DFT results

With r²SCAN+rVV10, we obtain for Fm-3m TiN(100) on Cmce P(010) (remark: this method failed a lab check: work of separation) a work of separation of 0.772 J/m².
With r²SCAN+rVV10, we obtain for P6$_{3}$/mmc Ru(0001) with a Pnma Co$_{2}$Si(001) overlayer a work of separation of 4.66 J/m², a shortest distance across of 2.37 Å and a contact potential of -0.408 eV.
Calculations on the F$\bar{4}$3m ZnSe(110)/Pnnm InS(010) heterointerface with r²SCAN+rVV10 with HSE06 band edges yield a valence offset (film less substrate) of -0.189 eV and a conduction offset (film less substrate) of 0.265 eV.
Calculations on Fm-3m DyH2(111) on Fm-3m YH2(111) with r²SCAN+rVV10 yield a work of separation of 2.08 J/m², a shortest distance across of 2.24 Å and a contact potential of 0.0300 eV.
With r²SCAN+rVV10 with HSE06 band edges, we obtain for the R$\bar{3}$c IrF$_{3}$(01$\bar{1}$2)/Pbca HfO$_{2}$(010) heterointerface a valence offset (film less substrate) of 2.03 eV and a conduction offset (film less substrate) of -0.752 eV.
With r²SCAN+rVV10 with HSE06 band edges, we obtain for the P2$_{1}$2$_{1}$2 As$_{2}$SO$_{6}$(001)/P6$_{3}$/mmc MoTe$_{2}$(0001) heterointerface a valence offset (film less substrate) of -2.77 eV and a conduction offset (film less substrate) of 1.74 eV.
With r²SCAN+rVV10, we obtain for the 1L WSe$_{2}$/AuAl$_{2}$(111) interface a unrelaxed work of separation of 0.501 J/m², a spacing of 2.76 Å, a work function of the contact of 4.41 eV and a change of vacuum level on adding the sheet of -0.171 eV.
With r²SCAN+rVV10 with HSE06 band edges, we obtain for Pm-3m LaAlO3(110) on I-42d ZnGeP2(110) a valence offset (film less substrate) of -3.40 eV and a conduction offset (film less substrate) of -0.403 eV.
Calculations on I4/mmm Sr$_{3}$Ti$_{2}$O$_{7}$(001) with a Fm$\bar{3}$m Pt(100) overlayer, coincidence cell 2 with r²SCAN+rVV10 yield a shortest distance across of 2.10 Å and an interface dipole of 3.52 eV.
Calculations on I4/mmm Bi2O2Se(103) on F-43m GaAs(110) with r²SCAN+rVV10 yield a work of separation of 0.652 J/m², a shortest distance across of 1.89 Å and an interface dipole of -0.605 eV.
Calculations on a film of Fm$\bar{3}$m Cu(100) on Pa$\bar{3}$ RuS$_{2}$(100) with r²SCAN+rVV10 with HSE06 band edges (remark: this method failed a lab check: a barrier's change between two metals on one substrate) yield an electron barrier of 0.170 eV and a hole barrier of 1.58 eV.
With r²SCAN+rVV10 with HSE06 band edges, we obtain for the Pm$\bar{3}$m CsPbCl$_{3}$(110)/I$\bar{4}$2d CuInS$_{2}$(110) heterointerface a valence offset (film less substrate) of -0.435 eV and a conduction offset (film less substrate) of -0.0714 eV.